- RuCo2IrRh2Al6 (Pmm2), Pmm2 order with 17% unlike pairs: HSE (remark: doubtful: it includes the strain energy of another functional's geometry) E_rel (reference: Pmm2 ordering, 33% unlike pairs) -35.91 meV atom⁻¹